Simulation summary

According to PBEsol, Ba2Mn2Al5In (I4/mmm) has a formation energy from the elements of -0.18 eV per atom.
According to PET-OMat-S (machine-learned potential), a sheet of ZrTeHI (R3m) (1 layer) (remark: doubtful: it includes the strain energy of another functional's geometry) has a formation energy from the elements of -0.88 eV per atom.
At the r2SCAN+rVV10 level, D4 AgSbTe2 (remark: doubtful: it includes the strain energy of another functional's geometry) shows a formation energy from the elements of -0.10 eV per atom. Experiment gives AgSbTe2 (Fm-3m) a formation enthalpy of -44.5 kJ/mol, or -0.115 eV/atom (298 K, EMF).
According to PBEsol+D3, Cd3HgZnS5 (R3m) (remark: doubtful: it includes the strain energy of another functional's geometry) has a formation energy from the elements of -0.64 eV per atom.
At the r2SCAN+SOC level, Ba4Au3 (C2/m) (remark: doubtful: it includes the strain energy of another functional's geometry) shows a formation energy from the elements of -0.66 eV per atom.
According to LDA, Ba5Ca (Amm2) (remark: doubtful: it relaxed to a cell whose proportions differ from the given one's by over 8%) has a formation energy from the elements of 0.08 eV per atom.
At the HSE06 level, Ti2ZrMoS8 (C2/m) (remark: doubtful: it includes the strain energy of another functional's geometry) shows a formation energy from the elements of -1.27 eV per atom.
At the r2SCAN+D3(BJ) level, a freestanding sheet of H3CdSI3 (P1) (number of layers: 1) shows a formation energy from the elements of -0.43 eV per atom.
At the r2SCAN level, Cs4Te5Se (Cm) shows a formation energy from the elements of -0.91 eV per atom.
According to HSE06, In3GaAl2P6 (Cm) has a formation energy from the elements of -0.48 eV per atom.
At the LDA level, Na2TlAs (P21/m) (remark: doubtful: it includes the strain energy of another functional's geometry) shows a formation energy from the elements of -0.32 eV per atom.
According to LDA, Sn2GeSi2C (Cm) (remark: doubtful: it includes the strain energy of another functional's geometry) has a formation energy from the elements of 0.44 eV per atom.
According to OFR2, PbSO (P213) (remark: doubtful: it includes the strain energy of another functional's geometry) has a formation energy from the elements of -0.42 eV per atom.
According to SCAN, MgHgTe2 (P3m1) (remark: doubtful: it includes the strain energy of another functional's geometry) has a formation energy from the elements of -0.56 eV per atom.
According to PET-MAD-S 1.6 (machine-learned potential), CaBi (P4/mmm) has a formation energy from the elements of -0.85 eV per atom.
At the optB88-vdW level, Zr2AlSi2 (C2/c) (remark: doubtful: it includes the strain energy of another functional's geometry) shows a formation energy from the elements of -0.68 eV per atom.